bare Si(100), with buckled dimers (p(2×2)), reaction AlMe2* → AlMe* + Me* (further dissociation; following AlMe3 → AlMe2* + Me*; the grafted Al is bonded to two Si of the surface), 1.18 nm² cell by r2SCAN+rVV10 (remark: its k-points omit Γ, so the gap may be too wide) → pre-reaction HOMO level of the slab relative to E_vac -5.13 eV, slab LUMO energy relative to vacuum before the reaction step -4.59 eV
hydroxylated monoclinic-phase ZrO2(-111) at 2.3 terminal OH, 2.3 bridging OH and 2.3 H2O per nm², reaction O-H* + MoO2Cl2 → O-MoO2Cl* + HCl (first ligand exchange), cell area 1.33 nm² by r2SCAN+rVV10 (remark: other bonds change too) → position of the slab's highest filled level on the vacuum scale following the reaction and release of any volatile product -7.04 eV, E_LUMO − E_vac of the slab after reaction, with any gaseous byproduct removed -4.18 eV, outward dipole moment change Δμ per cell after the reaction step, relative to the surface before it, excluding any gas-phase product -0.30 e Å
α-cristobalite SiO2(101) with a single-silanol surface concentration of 4.9 × 10¹⁴ cm⁻², reaction Ga-O-H* + Ti(OMe)4 → Ga-O-Ti(OMe)3* + MeOH (next cycle's ligand exchange; following O-H* + GaMe3 → O-GaMe2* + CH4 and then O-GaMe2* + H2O → O-GaMe(OH)* + CH4 and then O-GaMe(OH)* + H2O → O-Ga(OH)2* + CH4; the grafted Ga is bonded to one O and one OH of the surface), cell area 1.63 nm² by r2SCAN+rVV10 (remark: the reference surface relaxed to a lower form; the starting fragment isn't quite the equation's) → position of the slab's highest filled level on the vacuum scale following the reaction and release of any volatile product -6.37 eV, E_LUMO − E_vac of the slab after reaction, with any gaseous byproduct removed -2.24 eV, outward dipole moment change Δμ per cell after the reaction step, relative to the surface before it, excluding any gas-phase product 0.54 e Å
(0001) face of β-Si3N4 bearing 6.0 NH2 and 6.0 NH per 100 Å², reaction Ta-N-H* + BCl3 → Ta-N-BCl2* + HCl (next cycle's ligand exchange; following N-H* + TaCl5 → N-TaCl4* + HCl and then N-TaCl4* + NH3 → N-TaCl3(NH2)* + HCl and then N-TaCl3(NH2)* + NH3 → N-TaCl2(NH2)2* + HCl and then N-TaCl2(NH2)2* + NH3 → N-TaCl(NH2)3* + HCl and then N-TaCl(NH2)3* + NH3 → N-Ta(NH2)4* + HCl; the grafted Ta is bonded to one NH of the surface), cell area 1.50 nm² by r2SCAN+rVV10 → pre-reaction HOMO level of the slab relative to E_vac -4.37 eV, slab LUMO energy relative to vacuum before the reaction step -0.98 eV, position of the slab's highest filled level on the vacuum scale following the reaction and release of any volatile product -4.95 eV, E_LUMO − E_vac of the slab after reaction, with any gaseous byproduct removed -2.05 eV
pristine GaP(110), reaction Sb(CH3)3(g) → Sb(CH3)2* + CH3* (dissociative adsorption; Sb(CH3)2 goes to the P atom and CH3 to the Ga atom) at two bonded surface atoms (bare Ga and bare P), cell area 1.25 nm² by r2SCAN+rVV10 (remark: its k-points omit Γ, so the gap may be too wide) → pre-reaction HOMO level of the slab relative to E_vac -5.79 eV, slab LUMO energy relative to vacuum before the reaction step -3.92 eV
clean MgO(100), etch step *MgCl + HCl(g) → *MgCl-Cl + H (on 1 O) (HCl splitting its H-Cl bond; once the site has reacted with 1 HCl), cell area 1.41 nm² by r2SCAN+rVV10 → E_HOMO (slab, before reaction, vs. vacuum) -6.33 eV, lowest unoccupied level of the slab relative to the vacuum level before reaction -2.18 eV
clean AlN(11-20), reaction PH3(g) → PH2* + H* (dissociative adsorption; PH2 goes to the Al atom and H to the N atom) at two bonded surface atoms (bare Al and bare N), 1.07 nm² cell by r2SCAN+rVV10 (remark: its k-points omit Γ, so the gap may be too wide) → pre-reaction HOMO level of the slab relative to E_vac -6.06 eV, slab LUMO energy relative to vacuum before the reaction step -2.03 eV
hydroxylated α-Al2O3(0001), with 15.3 bridging OH per nm², reaction O-H* + TiI4 → O-TiI3* + HI (first ligand exchange), cell area 1.37 nm² by r2SCAN+rVV10 → pre-reaction HOMO level of the slab relative to E_vac -5.57 eV, slab LUMO energy relative to vacuum before the reaction step -0.60 eV, position of the slab's highest filled level on the vacuum scale following the reaction and release of any volatile product -6.33 eV, E_LUMO − E_vac of the slab after reaction, with any gaseous byproduct removed -4.59 eV
(100) surface of Si0.5Ge0.5 in the 2×1 reconstruction with one F at each end of every dimer, etch step F2(g) → F (on a further Si and a further Ge) + F (on a further Si), with the surface's Si-Ge parted (the first reaction of F2 near the Si-Ge dimer bond of (*GeF)(*Si)2SiF), near the site: one Ge that starts bonded to F at 1.75, Si at 2.40, Si at 2.47 and Ge at 2.44 Å, 1.22 nm² cell by r2SCAN+rVV10 (remark: its k-points omit Γ, so the gap may be too wide; one random arrangement of the alloy) → E_HOMO (slab, before reaction, vs. vacuum) -7.05 eV, lowest unoccupied level of the slab relative to the vacuum level before reaction -5.64 eV
fluorinated r-SnO2(110) with 4.7 terminal F and 4.7 μ-F per nm², etch step *SnF2 + *O + HF(g) + HF(g) → *SnF2-F + *O-H + HF(g) (HF splitting its H-F bond over SnF2 and O, with a second HF as the proton's relay), initial Sn coordination: O at 2.02, O at 2.02, O at 2.03, O at 2.03, F at 2.08, F at 2.08 Å, lateral cell area 1.29 nm² by r2SCAN+rVV10 (remark: sensitive to the slab's thickness) → highest occupied orbital energy ε_HOMO of the slab relative to E_vac (post-step, any volatile product removed) -10.05 eV, vacuum-referenced energy of the slab's lowest unoccupied state after reaction and desorption of any volatile product -7.92 eV, outward surface dipole change per cell from before to after the step, with any gas-phase product removed -0.08 e Å
4H-SiC(0001), with one H on each top Si atom, etch step (*C)3Si• + SF4(g) → (*C)3SiF + SF3(g) (the dangling bond taking F from SF4), 0.98 nm² cell by r2SCAN+rVV10 (remark: a structure isn't fully relaxed; on the hexagonally stacked one of this polytype's two terraces) → highest occupied orbital energy ε_HOMO of the slab relative to E_vac (post-step, any volatile product removed) -6.31 eV, vacuum-referenced energy of the slab's lowest unoccupied state after reaction and desorption of any volatile product -3.49 eV, outward surface dipole change per cell from before to after the step, with any gas-phase product removed -0.10 e Å
Ge(111) with a single bromine atom chemisorbed on each first-layer germanium atom, etch step (*Ge)3GeBr + Br2(g) → (*Ge)2GeBr2 + *GeBr (Br2 breaking the Ge-Ge back bond), cell area 1.25 nm² by r2SCAN+rVV10 (remark: its k-points omit Γ, so the gap may be too wide) → E_HOMO (slab, before reaction, vs. vacuum) -5.82 eV, lowest unoccupied level of the slab relative to the vacuum level before reaction -4.51 eV
bare Cu2O(111), reaction TiCl4 → TiCl3* + Cl* (dissociative adsorption), cell area 1.24 nm² by r2SCAN+rVV10 → pre-reaction HOMO level of the slab relative to E_vac -5.20 eV, slab LUMO energy relative to vacuum before the reaction step -4.31 eV
diamond(100)-(2×1), with one F on each dimer atom, etch step (*C)2(*CF)CF + HF(g) → (*C)(*CF)CF2 + *CH (HF breaking the C-C back bond), 1.01 nm² cell by r2SCAN+rVV10 (remark: its k-points omit Γ, so the gap may be too wide) → E_HOMO (slab, before reaction, vs. vacuum) -8.62 eV, lowest unoccupied level of the slab relative to the vacuum level before reaction -4.48 eV
rutile-structured GeO2 (110) surface without adsorbates, etch step ClF3(g) → ClF2 (on 1 O) + F (on 1 Ge) (ClF3 breaking its Cl-F bond), cell area 1.07 nm² by r2SCAN+rVV10 (remark: sensitive to the slab's thickness) → E_HOMO (slab, before reaction, vs. vacuum) -8.29 eV, lowest unoccupied level of the slab relative to the vacuum level before reaction -6.03 eV, μ_⊥(products adsorbed) − μ_⊥(initial surface) per cell, positive toward the vacuum 0.05 e Å
(10-10) surface of GaN with one NH2 bonded to each outermost gallium atom and one H to each outermost nitrogen atom, etch step *Ga + *NH2 + HF(g) + H2O(g) → *Ga-F + H2O(g) + NH3(g) (HF turning NH2 into NH3, with H2O as the proton's relay), cell area 0.99 nm² by r2SCAN+rVV10 → E_HOMO (slab, before reaction, vs. vacuum) -5.09 eV, lowest unoccupied level of the slab relative to the vacuum level before reaction -2.53 eV, highest occupied orbital energy ε_HOMO of the slab relative to E_vac (post-step, any volatile product removed) -5.34 eV, vacuum-referenced energy of the slab's lowest unoccupied state after reaction and desorption of any volatile product -2.78 eV